{"formula": "orthorhombic SnTeS4", "sg": "Pmn2_1", "case": "atomically thin sheet, 4 layers", "xc": "rVV10", "remark": "doubtful", "electron affinity (EA) [eV]": 5.61}
{"formula": "rhombohedral strontium palladium fluoride (SrPdF6)", "sg": "R-3m", "xc": "SevenNet-l3i5 (machine-learned potential)", "V/N [Å3/atom]": 13.9}
{"formula": "rhombohedral Pt2CuIn4 intermetallic", "sg": "R-3m", "case": "(11-20) surface, 10.7 Å film", "xc": "MS0", "mean density of states in a window of roughly ±0.2 eV centred on EF [states/eV per atom]": 0.458}
{"formula": "tetragonal MnRhAsO", "sg": "P4/nmm", "case": "neutral missing rhodium atom (v_Rh), 32-atom cell, from the pure elements", "xc": "PBEsol", "E_form [eV]": 2.22}
{"formula": "monoclinic Pb6SeS2Br6", "sg": "C2/m", "xc": "MACE-MPA-0 (machine-learned potential)", "remark": "doubtful: it includes the strain energy of another functional's geometry", "E_f [eV per atom]": -0.85}
{"formula": "PtCu2", "case": "(001) film, about 11 Å thick", "xc": "HSEsol", "mean density of states in a window of roughly ±0.2 eV centred on EF [states/eV per atom]": 0.305}
{"formula": "orthorhombic Al3BP3As(100) surface", "sg": "Pmm2", "case": "9.2 Å film", "xc": "LDA", "electron affinity (EA) [eV]": 5.22}
{"formula": "orthorhombic Hf3Ti3AlIn intermetallic", "sg": "Pmm2", "xc": "PET-OMAD-S (machine-learned potential)", "V/N [Å3/atom]": 18.8}
{"formula": "hexagonal scandium rhodium aluminum silicide (Sc3RhAl3Si2)", "sg": "P-62m", "case": "(10-10) surface, 5.7 Å film", "xc": "r2SCAN+rVV10", "mean density of states in a window of roughly ±0.2 eV centred on EF [states/eV per atom]": 0.488}
{"formula": "hexagonal FeCo7 intermetallic", "sg": "P-6m2", "case": "(11-20) surface, 6.1 Å film", "xc": "r²SCAN", "WF [eV]": 4.35}
{"formula": "orthorhombic Pb3ZnSTeSe2", "sg": "Amm2", "xc": "HSE12", "remark": "doubtful: it relaxed to a cell whose proportions differ from the given one's by over 8%", "V/N [Å3/atom]": 29.9}
{"formula": "monoclinic Bi2Sb4STe8", "sg": "Cm", "case": "atomically thin sheet, 2 layers", "xc": "HSEsol+SOC", "calculated band-gap energy [eV]": 0.24}